Formula  Symmetry  Functional  Remark  Mixing enthalpy with respect to P21/m ZrTe3 and P21/m TiTe3 [meV/atom]
ZrTi3Te12  Cm  HSEsol  doubtful: it includes the strain energy of another functional's geometry  6.947